Computed values

PBE0@PBE run on NaC (I41/acd), (110) surface, 11.8 Å film finished: electron affinity = 1.08 eV